LaLuO<sub>3</sub>(100)/LaYO<sub>3</sub>(100) junction by r2SCAN+rVV10 -> work of separation 2.72 J/m², shortest distance across 2.18 Å, interface dipole 0.00340 eV
CaO(100)/NaErS<sub>2</sub>(10-14) junction by r2SCAN+rVV10 -> work of separation 0.722 J/m², shortest distance across 2.26 Å, interface dipole -1.98 eV
Pm-3m KMgF3(110) on Pnma LaFeO3(100) by r2SCAN+rVV10 -> work of separation 1.98 J/m², shortest distance across 1.97 Å, interface dipole -0.0112 eV
Ga(001)/t-ZrO<sub>2</sub>(001) junction, coincidence cell 3 by r2SCAN+rVV10 (remark: this method failed a lab check: work of separation) -> work of separation 0.685 J/m²